[ωB97M-V/SMD//B3LYP-D4] HF-assisted hydrolysis of the Si–O bond in the SiO₂ cluster model Si(OH)F₂-OSiH₃ in aqueous solution, extra explicit waters: 3, etchant: 1 M, mechanism: associative (remark: this method missed its lab check): electronic complexation energy (reactant complex minus separated reactants) = -35.0 kJ mol⁻¹, electronic energy ΔE of the first TS (formation of the silicon-oxygen bond) with the isolated reactants as zero = -28.0 kJ mol⁻¹, relative electronic energy of the first intermediate (adduct, separated reactants = 0) = -42.5 kJ mol⁻¹, electronic energy of the transition state involving 3 hydrogen transfers (TS2) referenced to the infinitely separated reactants = -15.0 kJ mol⁻¹, ΔE_elec of INT2 (adduct) vs. separated reactants = -30.3 kJ mol⁻¹, electronic energy of TS3 (H transfer) relative to the separated reactants = -13.8 kJ mol⁻¹
[ωB97M-V/SMD//B3LYP-D4] aqueous-phase HF₂⁻ attack cleaving the Hf–N linkage of the Hf(OH)₃-NHHf(OH)₃ cluster representing an oxidized hafnium nitride surface, 1 M etchant, 3 more waters treated explicitly, bond from the metal to the incoming group forms first (remark: this method missed its lab check; includes the metal's uptake of water; the metal may hold too few waters; forms with a further bridge, which can be much lower, were left out): electronic complexation energy (reactant complex minus separated reactants) = -243.8 kJ mol⁻¹, electronic energy ΔE of the first TS (formation of the hafnium-fluorine bond) with the isolated reactants as zero = -231.9 kJ mol⁻¹, reaction intermediate electronic energy (bond not yet cleaved, incoming non-water group coordinated to the metal, zero at infinitely separated reactants) = -306.5 kJ mol⁻¹, electronic energy of the second transition state (Hf–N bond breaking) with respect to the isolated reactants = -233.8 kJ mol⁻¹, ΔEel(separated reactants → product complex) = -361.7 kJ mol⁻¹
[ωB97M-V/SMD//B3LYP-D4] the aqueous cleavage of the Hf-O bond of Hf(OH)3-OHf(OH)3 (a cluster model of HfO2) by OH⁻, 1 further explicit water, etchant at 1 mol/L, hydrolysis (remark: this method missed its lab check; includes the metal's uptake of water; the metal may hold too few waters; with so few waters the separated reactants lie too high, so the etchant seems too reactive; forms with a further bridge, which can be much lower, were left out): electronic complexation energy (reactant complex minus separated reactants) = -175.2 kJ mol⁻¹, ΔE‡ for Hf–O cleavage relative to separated reactants = -117.1 kJ mol⁻¹, ΔEel(separated reactants → product complex) = -117.8 kJ mol⁻¹
[ωB97M-V/SMD//B3LYP-D4] the aqueous cleavage of the Si-N bond of Si(NH2)(OH)2-N(SiH3)2 (a cluster model of silicon nitride) by water (helped by H3PO4), 3 further explicit waters, etchant at 1 mol/L, associative path (remark: this method missed its lab check): electronic complexation energy (reactant complex minus separated reactants) = -84.6 kJ mol⁻¹, electronic energy ΔE of the first TS (formation of the silicon-oxygen bond) with the isolated reactants as zero = -58.4 kJ mol⁻¹, relative electronic energy of the first intermediate (adduct, separated reactants = 0) = -75.1 kJ mol⁻¹, electronic energy of TS2 (H transfer) relative to the separated reactants = -70.5 kJ mol⁻¹, ΔE_elec of INT2 (adduct) vs. separated reactants = -71.2 kJ mol⁻¹, electronic energy of TS3 (H transfer) relative to the separated reactants = -62.1 kJ mol⁻¹
[ωB97M-V/SMD//B3LYP-D4] Sn–O bond cleavage in Sn(OH)₂F-OSn(OH)₃ (a cluster model of SnO₂) by HF in aqueous solution, 1 M etchant, 3 more waters treated explicitly, bond from the metal to the incoming group forms first (remark: this method missed its lab check; includes the metal's uptake of water; the metal may hold too few waters; forms with a further bridge, which can be much lower, were left out): electronic complexation energy (reactant complex minus separated reactants) = -163.2 kJ mol⁻¹, TS1 electronic energy relative to infinitely separated reactants (Sn-F bond forming, 2 H transfers) = -142.1 kJ mol⁻¹, reaction intermediate electronic energy (bond not yet cleaved, incoming non-water group coordinated to the metal, zero at infinitely separated reactants) = -198.9 kJ mol⁻¹, ΔEel(separated reactants → product complex) = -182.9 kJ mol⁻¹
[ωB97M-V/SMD//B3LYP-D4] Si-N acid hydrolysis step in wet etching of H-rich nitride or polysilazane by aqueous H₃O⁺ (cluster model SiH(NH₂)₂-NHSiH₃), extra explicit waters: 3, etchant: 1 M, mechanism: associative (remark: this method missed its lab check): electronic complexation energy (reactant complex minus separated reactants) = -83.1 kJ mol⁻¹, electronic energy ΔE of the first TS (formation of the silicon-oxygen bond) with the isolated reactants as zero = -79.5 kJ mol⁻¹, relative electronic energy of the first intermediate (adduct, separated reactants = 0) = -102.4 kJ mol⁻¹, electronic energy of TS2 (H transfer) relative to the separated reactants = -89.8 kJ mol⁻¹, ΔE_elec of INT2 (adduct) vs. separated reactants = -86.1 kJ mol⁻¹, third transition-state electronic energy for 2 hydrogen transfers, referenced to infinitely separated reactants = -83.9 kJ mol⁻¹
[ωB97M-V/SMD//B3LYP-D4] Si nitride Si-N bond cleavage by H₂F₃⁻ (Si(OH)₃-N(SiH₃)₂ cluster, aqueous phase), extra explicit waters: 3, etchant: 1 M, mechanism: associative (remark: this method missed its lab check): electronic complexation energy (reactant complex minus separated reactants) = -63.1 kJ mol⁻¹, electronic energy ΔE of the first TS (formation of the silicon-fluorine bond) with the isolated reactants as zero = -23.4 kJ mol⁻¹, relative electronic energy of the first intermediate (adduct, separated reactants = 0) = -44.2 kJ mol⁻¹, electronic energy of TS2 (H transfer) relative to the separated reactants = -29.2 kJ mol⁻¹, ΔE_elec of INT2 (adduct) vs. separated reactants = -65.5 kJ mol⁻¹, ΔE(TS3, Si–N cleavage) relative to isolated reactants = -64.4 kJ mol⁻¹
[ωB97M-V/SMD//B3LYP-D4] the aqueous cleavage of the Y-O bond of Y(OH)2(H2O)-OY(OH)2(H2O) (a cluster model of Y2O3) by HF with H3O⁺, 3 further explicit waters, etchant at 1 mol/L, its parts already together, a path on which the metal first binds the new group (remark: this method missed its lab check; includes the metal's uptake of water; the metal may hold too few waters; forms with a further bridge, which can be much lower, were left out): electronic complexation energy (reactant complex minus separated reactants) = -286.5 kJ mol⁻¹, electronic energy ΔE of the first TS (formation of the yttrium-fluorine bond) with the isolated reactants as zero = -272.2 kJ mol⁻¹, first-intermediate electronic energy (after the metal binds a new group other than water, before bond cleavage) referenced to the reactants at infinite separation = -298.9 kJ mol⁻¹, electronic energy of the transition state involving 2 hydrogen transfers (TS2) referenced to the infinitely separated reactants = -257.0 kJ mol⁻¹, electronic energy of IM2 (uncleaved, with a new non-water group attached to the metal) relative to the sum of the isolated reactant energies = -271.0 kJ mol⁻¹, ΔE(TS3, Y–O cleavage) relative to isolated reactants = -259.8 kJ mol⁻¹
[ωB97M-V/SMD//B3LYP-D4] aqueous cleavage of the Si-As bond of SiH2(OH)-AsH2 (a cluster model of arsenic-doped silicon) by OH⁻, extra explicit waters: 3, etchant: 1 M, mechanism: associative (remark: this method missed its lab check): electronic complexation energy (reactant complex minus separated reactants) = -74.3 kJ mol⁻¹, relative electronic energy of TS1 (Si–O formation and H transfer, separated reactants set to zero) = -25.6 kJ mol⁻¹, relative electronic energy of the first intermediate (adduct, separated reactants = 0) = -69.0 kJ mol⁻¹, electronic energy of the second transition state (Si–As bond breaking) with respect to the isolated reactants = -68.1 kJ mol⁻¹, Eel(INT2, bond cleaved, new group on the center) − Eel(separated reactants) = -99.3 kJ mol⁻¹, electronic energy of TS3 (H transfer) relative to the separated reactants = -73.9 kJ mol⁻¹
[ωB97M-V/SMD//B3LYP-D4] aqueous cleavage of the Ge-Si bond of Ge(OSiH3)2(SiH3)-SiH3 (a cluster model of SiGe under its native oxide) by F⁻, extra explicit waters: 3, etchant: 1 M, mechanism: associative (remark: this method missed its lab check): electronic complexation energy (reactant complex minus separated reactants) = -56.7 kJ mol⁻¹, relative electronic energy of the first intermediate (adduct, separated reactants = 0) = -57.4 kJ mol⁻¹, electronic energy of the second transition state relative to the separated reactants (Ge-O forms and Ge-Si breaks) = 65.3 kJ/mol, Eel(INT2, bond cleaved, new group on the center) − Eel(separated reactants) = 56.3 kJ mol⁻¹, electronic energy of TS3 (H transfer) relative to the separated reactants = 62.0 kJ mol⁻¹, ΔEel(separated reactants → product complex) = -83.4 kJ mol⁻¹
[ωB97M-V/SMD//B3LYP-D4] aqueous Ge-Si scission with OH⁻ as the etching species (Ge(SiH₃)(OH)₂-SiH₃ cluster for SiGe), extra explicit waters: 3, etchant: 1 M, mechanism: associative (remark: this method missed its lab check): electronic complexation energy (reactant complex minus separated reactants) = -58.5 kJ mol⁻¹, relative electronic energy of TS1 (Ge–O formation and H transfer, separated reactants set to zero) = -30.0 kJ mol⁻¹, relative electronic energy of the first intermediate (adduct, separated reactants = 0) = -55.7 kJ mol⁻¹, electronic energy of the second transition state (Ge–Si bond breaking) with respect to the isolated reactants = -2.3 kJ mol⁻¹, Eel(INT2, bond cleaved, new group on the center) − Eel(separated reactants) = -0.9 kJ mol⁻¹, electronic energy of TS3 (H transfer) relative to the separated reactants = 20.0 kJ mol⁻¹
[ωB97M-V/SMD//B3LYP-D4] the aqueous cleavage of the Si-Si bond of SiH2(OH)-SiH(SiH3)2 (a cluster model of silicon) by OH⁻, 3 further explicit waters, etchant at 1 mol/L, direct path with no adduct (remark: this method missed its lab check): electronic complexation energy (reactant complex minus separated reactants) = -81.9 kJ mol⁻¹, electronic energy of the first transition state relative to the separated reactants (Si-O forms, Si-Si breaks and H transfer) = -10.4 kJ/mol, ΔEel(INT, bond cleaved, new group on the central atom) vs. separated reactants = -109.5 kJ mol⁻¹, electronic energy of TS2 (H transfer) relative to the separated reactants = -79.5 kJ mol⁻¹, ΔEel(separated reactants → product complex) = -164.6 kJ mol⁻¹
[ωB97M-V/SMD//B3LYP-D4] aqueous Si-O scission with HF₂⁻ as the etching species (Si(OH)₃-OSi(OH)₃ cluster for SiO₂), extra explicit waters: 4, etchant: 1 M, mechanism: associative (remark: this method missed its lab check): electronic complexation energy (reactant complex minus separated reactants) = -79.7 kJ mol⁻¹, electronic energy ΔE of the first TS (formation of the silicon-fluorine bond) with the isolated reactants as zero = -46.8 kJ mol⁻¹, Eel(adduct intermediate) − Eel(separated reactants) = -71.0 kJ mol⁻¹, ΔE(TS2, Si–O cleavage + H transfer) vs. separated reactants = -56.1 kJ mol⁻¹, ΔEel(separated reactants → product complex) = -87.5 kJ mol⁻¹
[ωB97M-V/SMD//B3LYP-D4] Ti(OH)₃-NH₂ + HCl reaction in water (Ti–N cleavage, cluster model of an oxidized Ti nitride surface), 3 extra explicit H2O, [preassociated etchant] = 1 M, via initial coordination of the entering group to the metal (remark: this method missed its lab check; includes the metal's uptake of water; the metal may hold too few waters): electronic complexation energy (reactant complex minus separated reactants) = -116.1 kJ mol⁻¹, electronic energy ΔE of the first TS (formation of the titanium-chlorine bond) with the isolated reactants as zero = 15.2 kJ mol⁻¹, first-intermediate electronic energy (after the metal binds a new group other than water, before bond cleavage) referenced to the reactants at infinite separation = -18.1 kJ mol⁻¹, electronic energy of the transition state involving 2 hydrogen transfers (TS2) referenced to the infinitely separated reactants = 12.5 kJ mol⁻¹, electronic energy of IM2 (uncleaved, with a new non-water group attached to the metal) relative to the sum of the isolated reactant energies = -109.7 kJ mol⁻¹, ΔE(TS3, Ti–N cleavage) relative to isolated reactants = -71.9 kJ mol⁻¹
[ωB97M-V/SMD//B3LYP-D4] the aqueous cleavage of the Al-O bond of [Al(OH)3-OSi(OH)3]⁻ (a cluster model of a silicate of Al) by OH⁻, 3 further explicit waters, etchant at 1 mol/L, hydrolysis (remark: this method missed its lab check; continuum solvation is poor at so high a charge; includes the metal's uptake of water; the metal may hold too few waters; forms with a further bridge, which can be much lower, were left out): electronic complexation energy (reactant complex minus separated reactants) = -86.1 kJ mol⁻¹, ΔE‡ for Al–O cleavage relative to separated reactants = -43.9 kJ mol⁻¹, ΔEel(separated reactants → product complex) = -69.8 kJ mol⁻¹
[ωB97M-V/SMD//B3LYP-D4] aqueous cleavage of the In-O bond of In(OH)2(H2O)-OSn(OH)3 (a cluster model of an oxide of In, Ga, Zn or Sn, such as IGZO or ITO) by HCl, 3 extra explicit H2O, [preassociated etchant] = 1 M, via initial coordination of the entering group to the metal (remark: this method missed its lab check; includes the metal's uptake of water; the metal may hold too few waters; forms with a further bridge, which can be much lower, were left out): electronic complexation energy (reactant complex minus separated reactants) = -203.2 kJ mol⁻¹, electronic energy ΔE of the first TS (formation of the indium-chlorine bond) with the isolated reactants as zero = -174.1 kJ mol⁻¹, reaction intermediate electronic energy (bond not yet cleaved, incoming non-water group coordinated to the metal, zero at infinitely separated reactants) = -225.1 kJ mol⁻¹, electronic energy of the second transition state (In–O bond breaking) with respect to the isolated reactants = -192.5 kJ mol⁻¹, ΔEel(separated reactants → product complex) = -192.3 kJ mol⁻¹